Computed values

* C14H24Sn2 (C2/m): PBEsol0 computed bandgap 6.45 eV
* FePt2Zn (P4/mmm): DFT-LDA computed bandgap 0.00 eV
* FeIr₂Co (Pmmn): PBEsol+SOC magnetization M 0.60 μB/atom
* Rb₂VF₄ (I4/mmm), FM configuration: DFT (PBEsol) magnetization M 0.43 μB/atom